Simulation summary

When La3BBi (Pm-3m, no. 221) is calculated with r2SCAN, the net magnetic moment μ is 0.00 μ_B/atom.
We ran r2SCAN on Li4SrGe2O7 (Cc, no. 9) and found that its calculated smallest direct gap is 4.58 eV.